## HfRuI₆ [P-31m], biaxial ε_∥ = +0.75%, (0001) plane
rVV10 results
atomic volume: 36.2 A^3/atom